Calculated properties

hydroxylated monoclinic HfO2(-111), with 2.3 terminal OH, 2.3 bridging OH and 2.3 H2O per nm², F atom (bonded to Mo; accepting an H bond from O) of intact adsorbed MoF6, coverage 0.76 per nm² / r2SCAN on r2SCAN+rVV10 geometries (remark: a bond of the surface opens; less sure, as electrons probably drifted into a level that the hole pulls down) / atoms-in-molecules (AIM) charge on F with the core vacancy present and its charge counted 0.04 e / Bader electrons gained by the adsorbate upon core-hole creation (overestimates the charge transfer) 0.40